Calculated properties

crystal, space group, method, Im ε_inter at ħω = 3 eV, Im ε_inter at ħω = 5 eV
La3In3AlGe2, P-62m, DFT (r2SCAN), 17, 5.7
Sn2AuPd9, P4/mmm, DFT (r2SCAN), 11, 5.9